Calculated properties

compound  case  theory  remark  min E_seg vs. substitutional solute in bulk Al₃Sc (E_seg < 0: segregation favored) [eV]
Sc-site Al at the [001] symmetric tilt Σ5 (310) boundary in the L1₂ intermetallic Al₃Sc  one antisite atom per 1.06 nm²  r2SCAN  not checked against measurements  -0.94
S substituting for Sc at the Al₃Sc(111)/Ta-terminated WC-type TaN(0001) coincidence interface  one solute atom per 0.87 nm², matched at 1:4 surface cells, rotated by 0°, TaN strained by -1.6% and -1.6%  r2SCAN  not checked against measurements; an idealized interface, with no sites tried inside the TaN  -1.47